{"formula": "Si-site Co at the commensurate B20 CoSi(001)/TiN(111) heterointerface, Ti-terminated on the TiN side", "case": "antisite at the most stable site, one per 1.15 nm², 6:15 coincidence cell, 0° rotation, TiN strained by 1.5% and -2.4%", "xc": "r2SCAN", "remark": "an idealized interface, with no sites tried inside the TiN; the host has moments that may be an artifact; the interface was relaxed in a higher electronic state", "nearest-neighbour Co-Ti distance of the antisite atom [Å]": 2.32, "nearest-neighbour Co-Co distance of the antisite atom [Å]": 2.41, "nearest-neighbour Co-Si distance of the antisite atom [Å]": 2.43, "net Bader charge of the antisite Co [e]": -0.52, "Co antisite Hirshfeld magnetic moment [μ_B]": 1.33, "Voronoi cell volume of the Co antisite atom [Å3]": 11.8}